formula & symmetry & case & functional & remark & result \\
\hline
rutile TiO2 with 1 Si for Ti in 8 formula units & - & (110) film clamped to the lattice of IrO2, space group Cm & PBEsol & not checked against measurements; for one orientation of the dopants & lowest non-acoustic phonon frequency at the gamma point (24-atom cell, LO-TO splitting omitted) 60 1/cm; highest optic-mode wavenumber at the Brillouin-zone centre (cell of 24 atoms, LO–TO splitting omitted) 854 1/cm \\
HfO$_2$($\bar{1}$11) (monoclinic, clean surface) & - & surface Hf atom (bonded to 6 O, and to F of the adsorbate; 1.1 Å below the adsorbate-free surface's top heavy atom) beside intact adsorbed hexafluoroacetylacetone (enol), at a coverage of 0.76/nm² & HSE06 ΔSCF on r2SCAN+rVV10 geometries & its lab check passed, but had no case like this; at best metastable, as a reacted form is lower; less sure for a transition metal in a compound & Hf 4f7/2 CLS relative to the substrate component 0.18 eV \\
Ru (0001), bare & - & reaction TiCl4 → TiCl4* (between the inhibitors) at a full inhibitor layer of bis(dimethylamino)dimethylsilane (bound by SiMe2(NMe2)2 → SiC6H17N2* + ½ H2; 1.9 per nm²), 1.57 nm² slab cell, gas phase at 10 Pa & transition-state theory on optB88-vdW//r2SCAN+rVV10 & not checked against measurements; from a constrained structure, not a true saddle; the inhibitors move aside, over an unknown barrier; the top may be a constrained point on the way into the layer; with estimated vibrations & log10 of the reaction probability per surface collision at 250 °C 0.0 \\
interstitial H in amorphous In-Ga-Zn oxide (In:Ga:Zn = 4:1:1) & - & 174-atom sample no. 1, Fermi level at the conduction band minimum, against ½H2 & r2SCAN & a learned potential made the glass; the activation energy is too high, to judge by measurements & sum of the lowest formation energy and the long-range migration barrier, charge +1 -0.20 eV \\
α-cristobalite SiO2(101) with 4.9 single silanols per nm² & - & Hf atom (in C7H11HfN; bonded to N and 5 C, and to 2 O of the surface) of the adsorbed product of the step O-Hf(C5H5)(NMe2)2* + H → O-Hf(C5H5)(NMe2)* + HNMe2 (earlier: HfCp(NMe2)3 binds at O-H and loses NMe2 as HNMe2), coverage 0.61 per nm² & r2SCAN+rVV10 & the product may have lower forms & internuclear distance of the hafnium-nitrogen bond 2.15 angstrom; distance from Hf to its nearest bonded C neighbour 2.37 angstrom; longest Hf–C bond length 2.53 angstrom; shortest Hf–O bond length to the surface 1.98 angstrom; maximum Hf–O bond distance to the substrate 2.38 angstrom; height along the surface normal, measured from the adsorbate-free slab's topmost heavy atom 1.2 angstrom \\
amorphous InGaZnO4 of low density (5.24 g/cm³) & - & O atom (bonded to 3 In and 1 Ga; to 3 In without the defect; 3.94 Å from the defect) at interstitial H (charge -1; as a hydroxyl; nearest metals Zn at 2.5 Å, In at 2.7 Å, In at 2.9 Å, Zn at 3.0 Å and In at 3.4 Å) & r2SCAN & not checked against measurements; a learned potential made the glass; the structure isn't a minimum in HSE06; it may ionize in a larger cell; metals trap two of the electrons, and in HSE06 such forms are almost never as stable as charge +1; without the cell's charged background, about 0.2 eV higher per unit of positive charge; with the core hole its sign may differ & ΔE$_B$(O 1s, initial state) with respect to the pristine-film O average -0.34 eV; initial-state O 1s core-level binding energy shift relative to the same atom in the defect-free structure -0.01 eV \\
Os (osmium) & P6$_3$/mmc & unsupported (0001) film with a thickness of 0.86 nm, made, 4 monolayers & PBEsol on rescaled r2SCAN geometries & - & density of states at the Fermi level 0.737 states/(eV atom) \\
gas-phase dissociation EtOH → CH3CHOH + H & - & parent molecule: ethanol & CCSD(T)//ωB97X-D3(BJ) & not checked against measurements & bond dissociation energy at 0 K 4.02 eV \\
gas-phase reaction Cu(hfac)(PH3) → Cu(hfac) + PH3 & - & hfac: hexafluoroacetylacetonato & ωB97M(2)//PBE0-D3(BJ) & this method missed its lab check & BDE_298 161.4 kJ mol⁻¹ \\
6.25 cat% Sr-doped polar orthorhombic ZrO$_2$ (Pca21) with charge-compensating vacancies on 3.12% of the oxygen sites and dopants sequentially filling neighboring cation layers perpendicular to the c axis & - & fully relaxed Zr$_{30}$Sr$_2$O$_{62}$ supercell & r2SCAN+rVV10 & - & effective CN of Sr 6.5; mean bond distance of Sr to its bonded neighbours 2.459 angstrom; effective CN of Zr 6.5; mean bond distance of Zr to its bonded neighbours 2.139 angstrom; effective CN of O 3.3; mean bond distance of O to its bonded neighbours 2.143 angstrom \\
the aqueous cleavage of the Si-H bond of SiH2(GeH3)-H (a cluster model of SiGe) by HF2⁻ & - & 3 further explicit waters, etchant at 1 mol/L, associative path & ωB97M-V/C-PCM//B3LYP-D4 & this method missed its lab check & Gibbs energy of activation at 25 °C taken as the largest increase from the reactants or any preceding minimum 76.4 kJ mol⁻¹; log10 of the Eyring rate constant per bond (s⁻¹) at 25 °C and 1 M etchant -0.6 \\
180° wall between polar domains on the (10$\bar{1}$0) plane of wurtzite MgTe & - & zigzag polarity-inversion boundary (IDB*), +3% strain along both axes perpendicular to the polar axis & PBEsol & not checked against measurements & areal energy density of the domain wall 46.8 mJ/m²; domain-wall motion barrier per unit wall area 109.7 mJ/m²; polarization change across the domain wall 79.3 μC/cm² \\